DFT results

| compound | space group | case | functional | result |
|---|---|---|---|---|
| TaZn2 intermetallic | P63/mmc | (21-30) face | DFT (r2SCAN) | γ_surf 2.22 J/m² |
| sodium silver gallium oxide NaAgGa2O4 | I-4 | - | TASK | calculated direct–fundamental bandgap difference (TASK) 0.37 eV |